rocksalt (RS) Zn0.67Mg0.33O supercell with 8.33 substitutional Li atoms per 100 cation sites and 4.17 compensating vacancies per 100 O sites, unstressed, disorder represented by a single Zn28Mg16Li4O46 quasirandom cell by r2SCAN+rVV10 -> Bader charge of Zn (average) 1.30 e, Bader charge of Mg (average) 1.75 e, Bader charge of Li (average) 0.90 e, Bader charge of O (average) -1.48 e
zinc-blende ZnO doped with 4.17% Li on the cation sublattice and compensated by 2.08% vacancies on the O sublattice, unstressed, disorder represented by a single Zn46Li2O47 quasirandom cell by r2SCAN+rVV10 -> Bader charge of Zn (average) 1.27 e, Bader charge of Li (average) 0.89 e, Bader charge of O (average) -1.29 e
indium-doped zinc blende ZnO, 12.5% of cation sites, with vacancy compensation on 6.25% of cation sites, unstressed, disorder represented by a single Zn39In6O48 quasirandom cell by r2SCAN+rVV10 -> Bader charge of Zn (average) 1.28 e, Bader charge of In (average) 1.87 e, Bader charge of O (average) -1.27 e